Calculated properties

We ran rev-vdW-DF2//r²SCAN+rVV10 on clean amorphous Al2O3 with adsorbed CF2 (coverage 0.90 per nm², reacted: split into CF (on Al and O) and F (on Al), 1 C-F bond opened) (remark: not checked against measurements; one small patch, and a learned potential made the glass; other products may be lower) and found that its reactive chemisorption energy, gas-phase reference (negative = exothermic) is -3.38 eV.
We ran r²SCAN+rVV10 on ClF3 adsorbed on Ge(100)-(2×1) with one OH and one H per dimer, all OH on the same side of the row (coverage 0.78 per nm², reacted: split into FCl (unbound) and 2 × F (on Ge), 2 Cl-F bonds opened) (remark: not checked against measurements; other products may be lower) and found that its reactive chemisorption energy, gas-phase reference (negative = exothermic) is -5.19 eV.
We ran rev-vdW-DF2 on adsorbed CF2 on bare Nb(110) (coverage 0.81 per nm², reacted: split into CF (on Nb) and F (on Nb), 1 C-F bond opened) (remark: the same calculation in r2SCAN+rVV10 missed its lab check; other products may be lower) and found that its reactive chemisorption energy, gas-phase reference (negative = exothermic) is -5.35 eV.
We ran ωB97M-V//r²SCAN+rVV10 on clean monoclinic HfO2(001) substrate after SiF4 adsorption (coverage 0.95 per nm², reacted: split into SiF3 (on Hf and O) and F (on Hf), 1 Si-F bond opened) (remark: not checked against measurements; the surface is metastable, as it has a lower form; other products may be lower) and found that its reactive chemisorption energy, gas-phase reference (negative = exothermic) is -3.26 eV.